GaMn₃Hf₂ (space group P6₃/mmc) by HSE06 => density of states within about 0.4 eV of the Fermi level 0.534 states/eV per atom
Ti₃N (space group R3̄c), Sn_{Ti}, site fraction 1/24 by PBEsol => substitution energy 1.51 eV
Mo₃Nb (space group Fm3̄m) by r²SCAN => density of states within about 0.4 eV of the Fermi level 0.500 states/eV per atom
MoWSe₂Te₂ (space group C2/m), two-dimensional crystal, layer count 1 by rev-vdW-DF2 => formation energy -0.28 eV/atom
FeTlNa₂O₄ (space group P2/m) by HISS => computed widest gap near the Fermi level 3.473 eV, computed gap between filled and empty levels 3.473 eV, largest spin moment on one atom 4.260 μB
ZrGeO₄ (space group I4₁/a), La_{Zr}, site fraction 1/4 by optB88-vdW => net spin moment of the cell 0.994 μB, largest spin moment on one atom 0.183 μB
CuB2SnO6 (space group P-1), neutral O vacancy (site 2 of 3), 30-atom cell, from the pure elements by r2SCAN+rVV10 (remark: doubtful: it includes the strain energy of another functional's geometry) => formation energy 5.88 eV
(110)-oriented Zn₂ZrMg surface (space group Fm3̄m), d_slab = 11.5 Å by r2SCAN+D3(BJ) => surface energy 1.57 J/m2
Al₃Ga₃P₂As₄ (space group Pmm2) by PBEsol => bulk modulus 76 GPa
(0001)-oriented hexagonal Sm₂O₃ surface (space group P3̄m1), d_slab = 5.8 Å by PBEsol => work function 4.69 eV [observed: Sm2O3 (phase not stated): work function 2.8 eV]
MnCu2Ge (space group Cmcm) by SevenNet-0 (machine-learned potential) => shear modulus (Hill average) 20.48 GPa, Young's modulus (Hill average) 57.68 GPa, highest zone-centre vibration of the computed cell 223.3 cm⁻¹, energy of mixing from Mn3Ge and Cu3Ge in the P63/mmc structure 41.23 meV/atom, Poisson's ratio (Hill average) 0.408, longitudinal speed of sound in a polycrystal 4.008 km/s
Hg₃Cd₄S₆Se (space group R3m), Vac_{S}× (site 6 of 6), 42-atom supercell, referenced to the pure elements by r²SCAN => formation energy 2.08 eV
Fe₁₁Si₅ (space group Pm3̄m), Mn_{Si} (site 1 of 3), site fraction 1/10 by r²SCAN => density of states within about 0.4 eV of the Fermi level 0.744 states/eV per atom, spin polarisation near the Fermi level -14.63 %, net spin moment of the cell 37.15 μB, largest spin moment on one atom 2.694 μB
CaLa2In (space group P4/mmm) by WC => density of states within about 0.4 eV of the Fermi level 1.164 states/eV per atom
CuLuO₂ (space group R3̄m), Zr_{Lu}, site fraction 1/7 by RS-DDH => computed widest gap near the Fermi level 2.816 eV, computed gap between filled and empty levels 1.118 eV, net spin moment of the cell 1 μB, largest spin moment on one atom 0.359 μB
(110)-oriented CaCl2-type PtO₂ surface, d_slab = 6.4 Å by BLYP => work function 6.35 eV
Y2Ta3NbGe4 (space group C222) by r²SCAN => density 9.442 g/cm³, mean distance to the nearest neighbour 2.676 Å, lattice constant a 5.696 Å, lattice constant b 11.97 Å, lattice constant c 5.695 Å, mean distance from Ta to its 8 nearest neighbours 2.761 Å
Li₃Na₂SbO₅ (space group Cm) by MACE-MPA-0 (machine-learned potential) => shear modulus (Hill average) 42.08 GPa, Young's modulus (Hill average) 104.0 GPa, highest zone-centre vibration of the computed cell 599.8 cm⁻¹, energy of mixing from Li5SbO5 and Na5SbO5 in the C2/m structure 52.76 meV/atom, Poisson's ratio (Hill average) 0.236, longitudinal speed of sound in a polycrystal 5.924 km/s
SrCu2O3 (space group Cmmm), Ag substituting for Cu, 1 in 12 by PBEsol => substitution energy 1.27 eV
AuInTe2 (space group Pbcn), neutral Te-on-In antisite, 32-atom cell, from the pure elements by rev-vdW-DF2 (remark: doubtful: it includes the strain energy of another functional's geometry) => formation energy 1.69 eV
GaPdRuZr (space group I4̄m2), Ru_{Ga}×, 32-atom simulation cell by r2SCAN-L => density of states within about 0.4 eV of the Fermi level 0.428 states/eV per atom
wolframite-type TaScO₄ (space group P2/c), Pb_{Sc}, site fraction 1/4 by HSE06 (remark: doubtful: it includes the strain energy of another functional's geometry) => substitution energy 8.56 eV
CuLaBaO₄ (space group I4mm), Vac_{O}× (next to 1 Cu and 1 La), 35-atom supercell, referenced to the pure elements by HSE06 (remark: doubtful: it includes the strain energy of another functional's geometry) => formation energy 0.50 eV
CdPb₃SeTe₃ (space group Cm) by SevenNet-l3i5 (machine-learned potential) (remark: without LO-TO splitting) => highest zone-center phonon 118 cm-1